Computed values

Si: the Si(001) surface with 1 C, 2 O and 3 H added, structure 9a87b7 by PBEsol -> total energy change from the initial state -0.59 eV
SiO2: α-quartz with 1 C and 3 N added, and 2 O removed, structure e432fb by DFT (r2SCAN) -> total energy change from the initial state -0.42 eV